Compound; Space group; System; Functional; Remark; Result
Al(MeCp)(CH3)2 adsorbed on Al/Sc-terminated Al3Sc(111); -; -; rev-vdW-DF2; some starts fell apart, so it may be short-lived; "shortest bond from adsorbate Al to surface Al 2.74 Å; nearest surface Sc distance from adsorbate Al 2.97 Å; nearest surface Sc distance from adsorbate C 2.54 Å; nearest surface Sc distance from adsorbate H 2.28 Å; longest Al–C bond in the adsorbed species 2.27 Å; longest carbon-carbon bond length in the adsorbate 1.49 Å"
reaction Ru(chd)(CO)3(g) + 3/2 O2(g) → Ru(s) + C6H6(g) + 3 CO2(g) + H2(g); -; chd: 1,3-cyclohexadiene; RPBE//rev-vdW-DF2; this method missed its lab check, putting depositions too far uphill; "reaction energy from total electronic energies -7.02 eV; reaction Gibbs energy at 200 °C with all gaseous species at partial pressures of 1 bar -8.52 eV; reaction Gibbs energy at 300 °C with all gaseous species at partial pressures of 1 bar -8.80 eV; reaction Gibbs energy at 400 °C with all gaseous species at partial pressures of 1 bar -9.07 eV"
the gas-phase reaction WF6 + cyclo[OSiH2OSiH2OSiH2] → W(OSiH2OSiH2OSiH2F)F5; -; "second reactant: a molecular model of a siloxane ring of three Si; surface modeled: silica"; PBE0-D3(BJ)//ωB97X-D3(BJ); not checked against measurements; enthalpy of reaction at 298 K -69.0 kJ/mol
C at the coincidence interface of Rh(111) with Ti-terminated TiN(111); -; one solute atom per 1.00 nm², matched at 16:13 surface cells, rotated by 13.9°, TiN strained by -0.4% and -0.4%; PBEsol; "not checked against measurements; an idealized interface, with no sites tried inside the TiN"; E_seg,min (from a bulk Rh interstitial site, negative if bound) -0.78 eV
substitutional F at the O site in a-InGaZnO with In:Ga:Zn = 1:3:6; -; O site originally coordinated by Ga (1.83 Å), Zn (2.04 Å) and In (2.13 Å); HSE06; "a learned potential made the glass; not checked against measurements; one site in one model"; transition level (+/−) below E_c -0.44 eV
dissociation step *MoO₂(C₂H₅)I → *MoO₂I + *C₂H₅ on the (110) facet of Mo; -; -; rev-vdW-DF2; -; "Mo-C bond length in the transition state (breaking bond) 3.23 Å; TS imaginary mode frequency with a frozen slab (absolute value) 24 cm-1; Bader charge on the adsorbate in the transition state (net) -2.31 e; zero-point energy contribution to the forward activation barrier -0.03 eV"
BF3 adsorbed on TiN(111), with a full layer of NH in the places of the next N; -; coverage 1.08 per nm², intact; vdW-DF2; an idealized termination; minimum B-N distance between adsorbate B and surface N 1.62 Å
near-interface O vacancy in Al₂O₃/Al₀.₂₅Ga₀.₇₅N(0001); -; depth 2.9 Å in a-Al₂O₃ from interface 2 with the N face (000-1) of Al₀.₂₅Ga₀.₇₅N, site with 3 Al neighbours; r2SCAN; "one site in one model; includes a wider rearrangement of the stack; a lower structure may be missing; the same calculation in HSE06 missed its lab check"; (+2/0) charge transition level above the VBM of Al₀.₂₅Ga₀.₇₅N 1.35 eV
o-phase Hf₀.₅Zr₀.₅O₂ MIM stack with TiN(111) as both electrodes; -; model's only Hf atom bonded to five O in the orthorhombic Hf0.5Zr0.5O2 in a stack; PBEsol on r²SCAN geometries; "atoms' shifts narrowly missed their lab check; one small model of the interface; the stack's own moments are left out; the shift's zero is unsure by a few tenths of an eV; the frozen core made Hf's shifts 21% too large in test molecules"; initial-state Hf 4f binding-energy shift (relative to the mean line 3 to 5.5 Å from the metal in the orthorhombic Hf0.5Zr0.5O2) -0.41 eV
low quartz (silica); -; substitutional C impurity at the O site paired with a substitutional P impurity at the Si site, q = +1, point group C1; r2SCAN; -; "average distance between the defect P atom and 3 neighboring O atoms 1.538 Å; length of the defect's C-P bond 1.712 Å; net μ_spin 2 μB"
gaseous GeH2Cl; -; name: chlorogermyl radical; ωB97X-D3(BJ); -; "ω_1 (harmonic, 6 modes in ascending order) 433 cm-1; ω_2 (harmonic, 6 modes in ascending order) 603 cm-1; ω_3 (harmonic, 6 modes in ascending order) 681 cm-1; ω_4 (harmonic, 6 modes in ascending order) 846 cm-1; ω_5 (harmonic, 6 modes in ascending order) 2110 cm-1; ω_6 (harmonic, 6 modes in ascending order) 2150 cm-1"
elementary step CH₂C* → CHC* + H* at the Co/Si-terminated (110) surface of CoSi₂; -; -; harmonic transition-state theory on RPBE//rev-vdW-DF2; -; "log10 of the forward rate coefficient in s⁻¹ at 200 °C 1.6; log10 of the forward rate coefficient in s⁻¹ at 300 °C 3.6; log10 of the forward rate coefficient in s⁻¹ at 400 °C 5.1; log10 of the reverse rate constant in s⁻¹ at 300 °C, per site at unit coverages 7.1"
aqueous-phase ligand substitution [BiF(H₂O)₇]²⁺ + F⁻ → [BiF₂(H₂O)₅]⁺ + 2 H₂O; -; -; ωB97M-V/C-PCM//B3LYP-D4 with no outer waters; the same calculation in ωB97M-V/SMD missed its lab check; log10 of the stability constant at 25 °C 22.3
hydroxylated (001) surface of monoclinic HfO₂, bearing 7.6 bridging OH groups per square nanometre; -; "reaction O-H* + (O)2Hf(NEtMe)2* → (O)3Hf(NEtMe)* + HNEtMe (later ligand exchange; following O-H* + Hf(NEtMe)4 → O-Hf(NEtMe)3* + HNEtMe and then O-H* + O-Hf(NEtMe)3* → (O)2Hf(NEtMe)2* + HNEtMe; the grafted Hf is bonded to three O of the surface), 1.06 nm² surface cell"; RPBE//r²SCAN+rVV10; "r2SCAN+rVV10 missed its lab check on barriers; may be largely strain"; "activation barrier 0.12 eV; barrier for the back reaction of the adsorbed products 1.36 eV; overall barrier height, largest energy difference between any state and a later, higher one, counting desorption 0.12 eV"
a-InGaZnO (In:Ga:Zn = 1:1:4); -; "O atom (bonded to 1 In, 1 Ga and 1 Zn; to 1 In and 3 Zn without the defect; 2.09 Å from the defect) at an O vacancy (charge +2; the missing O was bonded to 1 Ga and 3 Zn; nearest metals Zn at 1.8 Å, Zn at 2.3 Å, Zn at 2.3 Å, Ga at 2.3 Å and Ga at 3.2 Å)"; LAK on r²SCAN geometries; "such values missed their lab check; a learned potential made the glass; includes a lasting rearrangement of the glass"; C_Q(¹⁷O) 3.35 MHz
fluorinated α-Al2O3(1-102), with 8.2 terminal F and 8.2 bridging F per nm²; -; etch step *AlF3 + HCl(g) → *AlF3-Cl + H (on 1 O) (HCl splitting its H-Cl bond), 1.22 nm² cell; rev-vdW-DF2//r²SCAN+rVV10; "not checked against measurements; the surface is metastable, as it has a lower form"; ΔE_ads prior to reaction (< 0 when bound) -0.28 eV
gaseous RuOBr2; -; name: dibromooxoruthenium; B2GP-PLYP-D3(BJ)//ωB97X-D3(BJ); a ground state's spin is unsure; relative electronic energy of the triplet (singlet = 0) 0.24 eV
a regular B-N bond near the interface of h-BN on monolayer WSe2; -; 1.9 Å into the h-BN from interface 1, total charge 0, reaction: among the atoms of B-N + H2, a step that breaks H-H and forms B-H and N-H; HSE06+D3(BJ); "one path at one site in one model; may include a change elsewhere in the stack; not checked against measurements"; energy change of the reaction (products minus reactants) 1.30 eV
AlFI₃_ads → AlI₃_ads + F_ads on aluminum-terminated Al₃Ti(110); -; -; harmonic transition-state theory on r²SCAN+rVV10//rev-vdW-DF2; "the same calculation in rev-vdW-DF2 missed its lab check on barriers; the path may rise further; only an estimate, as no saddle converged; further bonds break past the saddle"; "log10 of the forward rate coefficient in s⁻¹ at 200 °C 2.2; log10 of the forward rate coefficient in s⁻¹ at 300 °C 4.0; log10 of the forward rate coefficient in s⁻¹ at 400 °C 5.3; log10 of the reverse rate constant in s⁻¹ at 300 °C, per site at unit coverages -0.4"
aqueous conversion of [Al(C4H4O6)(H2O)4]⁺ (octahedral, singlet, ligand bound by 1 alcohol O and 1 carboxyl O, protonated at alcohol O and carboxyl O) to [Al(C4H4O6)(H2O)5]⁺ (octahedral, singlet, ligand bound by 1 carboxyl O, protonated at alcohol O ×2); -; "balanced by liquid water; ligand, in any protonation state: L-tartrate"; r²SCAN-D4/SMD//B3LYP-D4 with no outer waters; not checked against measurements; change in standard Gibbs free energy at 25 °C 13.8 kJ/mol
a-InGaZnO (In:Ga:Zn = 4:2:3); -; Zn atom (bonded to 5 O at 1.92 to 2.38 Å), defect-free, melt-quenched sample 6; r²SCAN with semicore states; "such values missed their lab check; a learned potential made the glass"; ⁶⁷Zn NQCC (C_Q) -14.0 MHz
gas-phase dissociative ionization e⁻ + Si(CH2SiMe3)(OMe)3 → Si(CH2SiMe3)(OMe)2⁺ + OCH3 + 2 e⁻; -; -; PBE0-D3(BJ)//ωB97X-D3(BJ); not checked against measurements; minimum energy thermochemically required for the reaction at 0 K 10.52 eV
single F adatom on clean NiSi(010) (Pnma setting with b as the shortest axis); -; -; r²SCAN+rVV10; "not checked against measurements; probably depends on the cell's size; the thin slab distorts; the surface is metastable, as it has a lower form"; adatom adsorption energy, E_ads = E(slab+atom) − E(slab) − E(atom) -5.542 eV
ceria (CeO₂); Fm-3m; substitutional P impurity at the Ce site; r²SCAN with HSE06 band edges; "a further charge may be stable; this method missed its lab check"; only stable charge state 1 e